Bi3Ni–a-HfO2 interface by r²SCAN (remark: a learned potential made the glass; this method failed a lab check: effective work function on HfO₂) -> Φm,eff 4.44 eV